DFT results

According to GAM, a neutral Sn vacancy in NiSnTe4 (space group P2/m) (24-atom cell) has a D(E) averaged from about 0.4 eV below to about 0.4 eV above EF of 0.563 states/eV per atom.

According to r2SCAN+D3(BJ), Fe_Te in Pt3TeSSe4 (space group No. 156) (1 in 4) has a D(E) averaged from about 0.4 eV below to about 0.4 eV above EF of 0.238 states/eV per atom, an electron spin polarization in an energy window around EF of 10.89 %, a net spin magnetic moment per cell of 4.29 μ_B and a largest single-site spin moment (m_max) of 3.538 μ_B.

At the r2SCAN-L level, S_O in rutile tungsten(IV) oxide (25% S) shows a D(E) averaged from about 0.4 eV below to about 0.4 eV above EF of 0.333 states/eV per atom.

According to rVV10, Cd_Mg (next to 4 Ir, 4 Mg and 3 Si) in Mg3Ir2ZnSi2 (space group No. 156) (1 in 12) has a D(E) averaged from about 0.4 eV below to about 0.4 eV above EF of 0.244 states/eV per atom.

According to r²SCAN, Ba3Pd2Cd2 (space group No. 71) has a D(E) averaged from about 0.4 eV below to about 0.4 eV above EF of 0.548 states/eV per atom.

At the MVS level, Ta3Nb4N7 (space group No. 38) shows a D(E) averaged from about 0.4 eV below to about 0.4 eV above EF of 0.053 states/eV per atom.

According to mBEEF, a neutral Ti-on-Nb antisite in K3TiNb2O9 (space group P-3m1) (30-atom cell) has a D(E) averaged from about 0.4 eV below to about 0.4 eV above EF of 0.458 states/eV per atom.

According to vdW-DF-cx, Sb_Ge (site 1 of 2) in Y8Ge5Sn (space group No. 82) (1 in 10) has a D(E) averaged from about 0.4 eV below to about 0.4 eV above EF of 0.559 states/eV per atom.